DFT results

crystal & space group & system & method & remark & valence band maximum below the vacuum level [eV] \\
\hline
GaIn₂As₃ & Imm2, #44 & (100) slab, 4.2-Å-thick slab & AM05 & - & 5.01 \\
RbAlO₂ (rubidium aluminate) & Pna2₁, #33 & (010) slab, 11.9-Å-thick slab & GGA-PBEsol & - & 4.43 \\
GaAlS3 & C2/m & (001) surface, 6.8 Å film & HSE06@PBE & - & 7.34 \\
In₂Ba₃O₆ & I4/mmm, #139 & (101) slab, 8.2-Å-thick slab & GGA-PBEsol & - & 4.63 \\
LaNbO4 & I41/a & (001) surface, 5.9 Å film & GGA-PBE & - & 6.82 \\
CdCl₂ (cadmium chloride) & R3̄m, #166 & atomically thin sheet, 5 monolayers & LDA & - & 8.09 \\
HfSSe & P3̄m1, #164 & atomically thin sheet, 2 monolayers & HSE03 & - & 6.13 \\
alpha-hafnium nitride bromide & - & atomically thin sheet, 1 ML & optB88-vdW & - & 6.17 \\
InGaZnO₄ (IGZO) & R3m, #160 & (112̄0) slab, 5.0-Å-thick slab & r²SCAN & doubtful: the cell's symmetry or starting geometry may have kept it from a lower structure & 5.95 \\
InSbSe₃ & R3m, #160 & atomically thin sheet, 2 monolayers & rVV10 & doubtful & 5.25 \\
CaC₂ (calcium carbide) & I4/mmm, #139 & (001) slab, 15.8-Å-thick slab & SCAN & - & 6.39 \\
SnSSe & - & sheet & r²SCAN & doubtful & 6.69 \\
Lu₂Si₃N₄O₃ & P4̄2₁m, #113 & (100) slab, 11.4-Å-thick slab & HSE06@PBE & - & 5.59 \\
KLiZnS2 & I-4m2 & (100) surface, 3.9 Å film & GGA-PBEsol & - & 4.79 \\
Al₂BAs₃ & P3m1, #156 & (112̄0) slab, 3.8-Å-thick slab & GGA-PBE & - & 5.44 \\
AlGaInP₃ & P3m1, #156 & (112̄0) slab, 8.0-Å-thick slab & RPBE+D3 & - & 5.43 \\
NaN3 & C2/m & (100) surface, 17.7 Å film & optB86b-vdW & - & 5.64 \\
Cd₂PI & P3m1, #156 & (112̄0) slab, 6.5-Å-thick slab & GGA-PBE & - & 5.26 \\
ordered Si₁.₅Ge₀.₅C & Imm2, #44 & (100) slab, 6.4-Å-thick slab & GGA-PBEsol & - & 5.15 \\
ordered InP₀.₄As₀.₂Sb₀.₄ & R3m, #160 & (112̄0) slab, 4.4-Å-thick slab & HSEsol & - & 5.51 \\
PbSn4SeTe4 & I4mm & (110) surface, 12.8 Å film & GGA-PBE & - & 4.22 \\
Ge₂NPO & Cc, #9 & (010) slab, 12.4-Å-thick slab & GGA-PBEsol & - & 5.70 \\
BiSbSe₃ & R3m, #160 & atomically thin sheet, 1 ML & LDA & - & 5.87 \\
Y2Sc3N5 & C2/m & (100) surface, 14.3 Å film & GGA-PBE & - & 3.05 \\